Calculated properties

1. cubic perovskite GeTiO₃: vdW-DF-cx (remark: without LO-TO splitting) highest-frequency Γ mode without LO–TO splitting 578 cm-1